LuBN2 (I-42d)
functional: r2SCAN+rVV10
theoretical density: 9.63 g/cm³
E_hull (compound itself excluded from the hull): 514 meV atom⁻¹
E_coh: 6.39 eV atom⁻¹

La4C2I5 (Immm, No. 71)
functional: r2SCAN+rVV10
theoretical density: 5.66 g/cm³
E_hull (compound itself excluded from the hull): 19 meV atom⁻¹
E_coh: 4.97 eV atom⁻¹
electronic density of states at the Fermi level N(EF): 0.18 per eV per atom